trigonal Zn6SSe4Te in P3m1, No. 156 was studied in PBEsol+U, where its hole eff. mass (directional harmonic avg.) equals 0.297 m₀.